First-principles data

crystal	space group	system	theory	remark	result	expt.
CdSnP2 (cadmium tin phosphide)	R3m	-1.6% strain applied along the [1-100] axis	LDA	-	D(E) averaged from about 0.2 eV below to about 0.2 eV above E_F 0.138 states/eV per atom; elastic strain energy 0.908 meV per atom; uniaxial stress (tension positive) -0.776 GPa	-
ClCsI2Sn	Pmmm	-1.5% strain applied along the [010] axis	LDA	-	theoretical minimum vertical band gap 1.650 eV	-
Cs2CdSnBr5Cl	Amm2	at 6 GPa	PBEsol	doubtful: the gap is so narrow that the bands may be crossed or inverted	theoretical band gap 0.1 eV	-
layered alpha-lithium aluminate	-	+1% strain applied along the [0001] axis	PBEsol	without LO-TO splitting	ω_max(Γ) 713 cm-1	-
L12 MnNi3	-	biaxially strained by +1% in the (111) plane	PBE	doubtful: it includes the strain energy of another functional's geometry	elastic strain energy -7.216 meV per atom	-
Al5Co2Cu2Ni	P4mm	biaxially strained by -0.75% in the (001) plane	SevenNet-l3i5 (machine-learned potential)	-	mean atomic volume 13 Å^3/atom	-
Hg5S4Se	Immm	-	LDA	-	ΔH_f -0.2 eV per atom	-
HgMgTe4Zn2	P-4m2	-1.5% strain applied along the [100] axis	PBE	without LO-TO splitting	ω_max(Γ) 273 cm-1	-
O2PbTeTi	Pmm2	-	rev-vdW-DF2	-	ΔH_f -1.6 eV per atom	-
Pb4Se7Sn3	R-3m	+2% (0001) biaxial strain, out-of-plane dimension fixed	LDA	-	elastic strain energy 8.061 meV per atom; average in-plane stress (tensile positive) 2.371 GPa	-
F6HfZn	Fm-3m	-3.6% (110) biaxial strain, out-of-plane dimension fixed	PBE	-	average in-plane stress (tensile positive) -8.206 GPa	-
Ga3InP6Tl2	P-4m2	-	PBE	-	CBM effective mass 0.04 m₀	-
C2HfW	R-3m	-	PW91	-	D(E) averaged from about 0.4 eV below to about 0.4 eV above E_F 0.285 states/eV per atom	-
BiSbSeTe2	C2/m	-	rev-vdW-DF2	-	ΔH_f -0.2 eV per atom	-
GeMoSi3Ta	Amm2	biaxially strained by +0.75% in the (001) plane	PBEsol	-	longest Mo bond length in the first coordination shell 2.678 angstrom; (001) out-of-plane strain -0.308 %	-
InGaAl2Sb4	Pm	-	PBE	-	ΔH_f -0.1 eV per atom	-
BInP2	R3m	-	r2SCAN	-	mean atomic volume 18 Å^3/atom	-
Ge4SSe2Te	Pm	-	rev-vdW-DF2	doubtful	CBM effective mass 0.23 m₀	-
F4KMnNa	I4mm	-	PBEsol	-	ΔH_f -2.5 eV per atom	-
Mg2AlGa3O8	R-3m	-	PBEsol	-	mass density 4.791 g/cm³; average distance from each atom to its closest neighbor 1.954 angstrom; a 5.888 angstrom; unit-cell edge length c 14.30 angstrom; average distance from the Al site to its 6 nearest neighbors 1.938 angstrom	-
CuFI2V	C2/m	-	PBEsol	-	shortest bond length from V to its first coordination sphere 1.986 angstrom; longest V bond length in the first coordination shell 1.986 angstrom	-
AsBrHg2	P3m1	-	PET-MAD-S 1.6 (machine-learned potential)	-	bulk modulus B_0 32 GPa	-
ZrSe2 (zirconium diselenide)	-	atomically thin sheet	HSEsol	-	ionization energy 6.1 eV	-
HfO2 (hafnium oxide)	P4_2/nmc	+1.2% strain applied along the [001] axis	LDA	-	theoretical minimum vertical band gap 4.537 eV	unstrained HfO2 (phase not stated): smallest direct gap = 5.9 eV
GaInS2	-	atomically thin sheet, under an in-plane biaxial strain of +1%	r2SCAN	doubtful	ionization energy 6.7 eV	-
B11 AgTi	P4/nmm	-	PBEsol	without LO-TO splitting	ω_max(Γ) 301 cm-1	-
Al2GaP3	Cc	-	rSCAN	doubtful: it includes the strain energy of another functional's geometry	total energy with respect to the Imm2-ordered phase -0.011 meV per atom	-
Pb2Hg2SeTe3	Cm	on the lattice of Cd2Hg2SeTe3	PBE	-	average distance from each atom to its closest neighbor 2.852 angstrom; average distance from the Pb site to its 4 nearest neighbors 3.078 angstrom	-
MgO2Zn	P-6m2	under uniaxial strain of +1.6% in the [0001] direction, other dimensions fixed	PBEsol	-	elastic strain energy 1.689 meV per atom; uniaxial stress (tension positive) 3.253 GPa	-
WMoSe4	-	sheet	PBEsol	-	electron affinity χ 3.8 eV	-
F12PdPtRb4	R-3m	biaxially strained by -2.4% in the (0001) plane	PET-OMat-S (machine-learned potential)	-	mean atomic volume 18 Å^3/atom	-
Al4Se3S	P3m1	+1.6% biaxial strain in the (0001) plane	HSE06@PBE	-	theoretical minimum vertical band gap 2.659 eV	-